Crystal & Space group & Theory & Electronic contribution to the dielectric constant & Lowest optical phonon frequency [cm-1] & Wavenumber of the highest vibrational mode at the Brillouin zone center with TO–LO splitting [cm-1] & Inverse effective dielectric constant (1/ε∞ − 1/ε_0) \\
\hline
Ca1 Cr1 O7 P2 & Cc, No. 9 & PBEsol+U & 3.09 & 65 & 1213 & 0.227 \\